## (11-20) S2 Se1 Zn3 surface [No. 156], d_slab = 5.8 Å
PBE+D3(BJ) results
electron affinity (EA): 3.59 eV

## (10-10) L11 NiCu surface, d_slab = 4.3 Å
PET-OMat-S (machine-learned potential) results
surface energy γ: 2.05 J m-2

## Cl5 K1 Na4 [No. 12], Cd_{Na} (site 1 of 2), 1 of 12 replaced
r2SCAN results
cell spin magnetic moment: 1 μ_B
highest spin moment of any atom: 0.369 μ_B

## As2 In3 N1 [No. 156]
LDA results
near-Fermi-level density of states (DOS, window half-width ≈ 0.2 eV): 0.130 states/eV per atom

## Al3GaAs2Sb2 [P3m1]
LDA results
cell volume per atom: 25.2 Å^3/atom

## (10-10) C2 Hf1 Zr1 surface [No. 166], d_slab = 4.7 Å
LDA results
E_vac − EF: 4.13 eV

## (110) Fe2 Hf1 W1 surface [No. 123], d_slab = 4.2 Å
MACE-MPA-0 (machine-learned potential) results
surface energy γ: 2.17 J m-2

## Pb1 S1 Se1 Sn1 [No. 156]
PBE results
remark: doubtful: it includes the strain energy of another functional's geometry
ΔEf: -0.41 eV per atom

## Zn2AsBr [R3m], (11-20) surface, 8.1 Å film
LDA results
surface energy γ: 0.32 J m-2

## (010) O4 Pt1 Rh1 surface [No. 65], d_slab = 12.8 Å
PBEsol results
mean nearest-neighbour distance: 1.957 Å
film thickness t from the outermost nuclear positions: 12.08 Å
shortest interatomic distance: 1.917 Å

## MoS2 (molybdenum disulphide), Cl_{S} in a sheet, x_Cl = 12.5%
MS2 results
remark: doubtful: the moment doesn't fit the electron count, so bands are partly filled on this k-mesh
cell spin magnetic moment: 0.508 μ_B
highest spin moment of any atom: 0.170 μ_B

## Cl3 P1 Y2 [No. 123], Si_{P}, 1 of 4 replaced
r2SCAN results
lattice parameter along the a axis: 5.576 Å
c-axis length: 5.274 Å
mean distance between the dopant and its 4 nearest neighbours: 2.906 Å
ΔV_atom/V_atom: 1.266 %

## cubic Mo4GaS8, Ru_{Mo}, 1 of 8 replaced
PBE results
lattice parameter along the a axis: 9.784 Å
mean distance between the dopant and its 9 nearest neighbours: 2.578 Å
ΔV_atom/V_atom: -0.906 %

## S3 Sn2 Te1 [No. 156], V_{S}⁰ (site 3 of 3), 24-atom cell, chemical potentials of the pure elements
LDA results
remark: doubtful: it includes the strain energy of another functional's geometry
defect formation energy: 1.76 eV

## δ3-molybdenum mononitride
vdW-DF-C09 results
near-Fermi-level density of states (DOS, window half-width ≈ 0.4 eV): 0.405 states/eV per atom

## (010) Co1 Fe3 Ni2 surface [No. 12], d_slab = 3.6 Å
PBE results
magnetic moment per atom: 1.98 μB/atom

## Al1 In1 O3 [No. 161]
MACE-MPA-0+D3(BJ) (machine-learned potential) results
remark: without LO-TO splitting
highest optical phonon frequency at Γ: 673 cm-1

## TaNbP2O10 [P4mm]
LAK results
ΔEf: -2.87 eV per atom

## (100) C54 titanium digermanide surface [No. 70], d_slab = 3.7 Å
PBE+rVV10L results
near-Fermi-level density of states (DOS, window half-width ≈ 0.2 eV): 0.675 states/eV per atom

## HfZrO4 (HZO) [No. 88], O_{i}⁰, simulation box of 24 atoms
LDA results
theoretical largest energy gap near the Fermi level: 3.972 eV
theoretical gap between the highest occupied and lowest unoccupied levels: 3.972 eV

## Pb4 Se1 Sn1 Te4 [No. 160]
PBEsol results
cell volume per atom: 31.9 Å^3/atom

## Ag3 Cd1 [No. 194], V_{Ag}⁰, 24-atom cell, Ag-rich growth conditions
PET-OMAD-S (machine-learned potential) results
defect formation energy: 0.81 eV

## GeSi5 [I-4m2], neutral Si vacancy (site 1 of 3), 30-atom cell
PBEsol results
average nearest-neighbor outward relaxation at the defect site: -0.283 Å
maximum change in position of a host atom: 0.289 Å

## (001) C54 titanium disilicide surface, d_slab = 10.6 Å
PBE results
remark: doubtful: it includes the strain energy of another functional's geometry
surface energy γ: 1.88 J m-2